First-principles data

crystal  space group  method  V/N [Å^3/atom]
TiCr5  C2/m  WC  11.9
Zr6PdSi2  #189  rSCAN  19.9